Simulation summary

PBEsol+DMFT run on Sc2TiN (Immm) finished: largest paramagnetic-state d-shell local moment at long times = 0.144 μB, largest instantaneous d-electron local moment = 1.566 μB, quasiparticle mass renormalisation = 1.086
PBEsol+DMFT run on CaF2-type NiSi2 finished: largest paramagnetic-state d-shell local moment at long times = 0.022 μB, largest instantaneous d-electron local moment = 0.971 μB, quasiparticle mass renormalisation = 1.062
PBEsol+DMFT run on TiWIrAl3 (Amm2) finished: largest paramagnetic-state d-shell local moment at long times = 0.078 μB, largest instantaneous d-electron local moment = 1.572 μB, quasiparticle mass renormalisation = 1.037
PBEsol+DMFT run on C3Hf2Nb (P-3m1) finished: largest paramagnetic-state d-shell local moment at long times = 0.063 μB, largest instantaneous d-electron local moment = 1.647 μB, quasiparticle mass renormalisation = 1.031
PBEsol+DMFT run on Si2Ta2TiZr (P4mm) finished: largest paramagnetic-state d-shell local moment at long times = 0.127 μB, largest instantaneous d-electron local moment = 1.619 μB, quasiparticle mass renormalisation = 1.068
PBEsol+DMFT run on PdPt2Se3Te3 (R3) finished: largest paramagnetic-state d-shell local moment at long times = 0.047 μB, largest instantaneous d-electron local moment = 0.876 μB, quasiparticle mass renormalisation = 1.017
PBEsol+DMFT run on GaNi2Pt (P4/mmm) finished: largest paramagnetic-state d-shell local moment at long times = 0.212 μB, largest instantaneous d-electron local moment = 1.026 μB, quasiparticle mass renormalisation = 1.772
PBEsol+DMFT run on Ti2IrAg (P4/mmm), on the lattice of Sc2IrAg finished: largest paramagnetic-state d-shell local moment at long times = 0.288 μB, largest instantaneous d-electron local moment = 1.648 μB, quasiparticle mass renormalisation = 1.274
PBEsol+DMFT run on FeGa2Mn (Fm-3m), on the lattice of MnFeAl2 finished: largest paramagnetic-state d-shell local moment at long times = 2.541 μB, largest instantaneous d-electron local moment = 2.935 μB
PBEsol+DMFT run on S6TiVZr (P3m1) finished: largest paramagnetic-state d-shell local moment at long times = 0.849 μB, largest instantaneous d-electron local moment = 1.901 μB, quasiparticle mass renormalisation = 1.717
PBEsol+DMFT run on Al2Co3Cu (P4mm), -3% biaxial strain in the (001) plane finished: largest paramagnetic-state d-shell local moment at long times = 0.651 μB, largest instantaneous d-electron local moment = 1.504 μB, quasiparticle mass renormalisation = 1.964
PBEsol+DMFT run on OTi2 (Cmcm) finished: largest paramagnetic-state d-shell local moment at long times = 0.146 μB, largest instantaneous d-electron local moment = 1.584 μB, quasiparticle mass renormalisation = 1.267